First-principles data

crystal  space group  method  atomic volume [Å³/atom]
tantalum nickel telluride TaNi2Te3  P21/m, #11  rVV10  23.5